Computed values

Q: What does WC give for Cd3Mg3S5Se in P3m1?
A: The hole eff. mass (directional harmonic avg.) is 0.521 m_0.

Q: What does GGA-PBEsol give for Pb6SeTe5 in P-3m1 (uniaxial strain ∥ [11-20]: +2%)?
A: The hole eff. mass (directional harmonic avg.) is 0.104 m_0, the total energy per atom referenced to zero strain is 1.970 meV/atom and the uniaxial stress (+ tensile, − compressive) is 0.977 GPa.

Q: What does GGA-PBEsol give for YSc2Ga3N6 in C2 (+1% biaxial strain in the (010) plane)?
A: The hole eff. mass (directional harmonic avg.) is 0.411 m_0, the total energy per atom referenced to zero strain is 2.664 meV/atom and the average in-plane stress (σxx + σyy)/2 (tensile > 0) is 4.043 GPa.

Task: estimate the PW91 result for hexagonal La2O2S.
Answer: hole eff. mass (directional harmonic avg.) 1.603 m_0

Q: What does GGA-PBEsol give for WMoSe2Te2 in P-6m2?
A: The hole eff. mass (directional harmonic avg.) is 0.583 m_0.

Q: What does GGA-PBEsol give for GeSi11 in Pmm2?
A: The hole eff. mass (directional harmonic avg.) is 0.210 m_0.

Task: estimate the GGA-PBE result for AlPb2TaO6 in Pmm2 (on the lattice of ScPb2TaO6) (remark: doubtful).
Answer: hole eff. mass (directional harmonic avg.) 0.669 m_0

Task: estimate the DFT-LDA result for a nanosheet of ScTeCl (uniaxial strain εxx = +1%, x ∥ shortest lattice vector).
Answer: hole eff. mass (directional harmonic avg.) 1.482 m_0